DFT results

| compound | case | functional | remark | E(-1/-2) − EV, with EV of amorphous Si3N4 [eV] |
|---|---|---|---|---|
| N interstitial defect near the interface between SiO2 and the underlying Si3N4 | within amorphous SiO2, 1.2 Å off interface 1, attached to 1 N in charge state q = +3, to 3 Si in charge state q = -3 | HISS | one site in one model; a metastable level in HSE06; includes a wider rearrangement of the stack; the defect moves or rebonds away from this site; its depth differs with its charge; the same calculation in HSE06 missed its lab check | 4.32 |